At the vdW-DF-cx level, a neutral Vac_N center (3-fold site) in Hf3N2O3 [Cmc2_1] (32-atom supercell) shows a cell spin magnetic moment of 0.997 μB and a maximum spin magnetic moment on a single atom of 0.232 μB.
According to r2SCAN, a neutral Ga_i center in Ga3P2As [P3m1] (48-atom cell, chemical potentials of the pure elements) (remark: doubtful) has a formation enthalpy of 3.26 eV.
According to SevenNet-0 (machine-learned potential), CoPt3Ni3 [Imm2] has a K0 of 218 GPa.
At the ωB97X level, BiTeO3I [P2_1/c] shows a calculated max. energy gap near EF of 7.804 eV and a calculated HOMO-LUMO gap of 7.804 eV.
At the r2SCAN+D3(BJ) level, a neutral Vac_Sb center (site 2 of 7) in InGa6Sb7 [P1] (28-atom supercell) shows a calculated HOMO-LUMO gap of 0.000 eV.
According to PBEsol, Ir4Pt2Al3Co3 [I4/mmm] has a cell volume per atom of 13.1 Å³ per atom.
At the HSE06 level, the (11-20) facet of LaYGeSe [R3m] (d_slab = 6.3 Å) (remark: doubtful: it includes the strain energy of another functional's geometry) shows a surface formation energy of 1.25 J m-2.
According to LDA, the (11-20) facet of Mo2CrRuN4 [P3m1] (d_slab = 4.2 Å) has a vacuum work function of 4.38 eV.
According to HISS, the (010) surface of Ga3Al2P4Sb [Cm] (5.9 Å film) has a VBM depth below vacuum of 6.01 eV.
According to rSCAN, MnAl (manganese aluminum) [Pm-3m] (remark: doubtful) has a cell volume per atom of 13.8 Å³ per atom.
According to HSE06, the (11-20) facet of La2FeCoO6 [R-3] (d_slab = 8.2 Å) has a surface formation energy of 1.05 J m-2.
At the HISS level, Hf3VS2Se6 [Cm] shows a magnetization M of 0.15 μB/atom.
At the SevenNet-l3i5 (machine-learned potential) level, Al2Si2SO5 [Cm] shows a K0 of 102 GPa.
According to TM, Cu2SnS2Se [Cmc21] (remark: doubtful: it includes the strain energy of another functional's geometry) has an E_form of -0.27 eV/atom.
At the PBEsol level, the (11-20) facet of ordered Cd0.75Hg0.25S0.5Se0.5 [R3m] (d_slab = 4.2 Å) shows a VBM depth below vacuum of 5.71 eV.
At the PBEsol level, the (11-20) facet of SrPuO4 [R-3m] (d_slab = 5.8 Å) shows a maximum spin magnetic moment on a single atom of 2.675 μB.